{"compound": "amorphous InGaZnO4", "system": "O atom (bonded to 4 Zn; 3.42 Å from the defect) at an O vacancy (charge +2; the missing O was bonded to 2 Ga and 1 Zn; nearest metals Ga at 2.1 Å, Zn at 2.2 Å, Ga at 2.6 Å, Zn at 3.0 Å and In at 3.2 Å)", "method": "LAK on r2SCAN geometries", "remark": "such values missed their lab check; a learned potential made the glass", "¹⁷O quadrupolar coupling constant C_Q [MHz]": 2.21}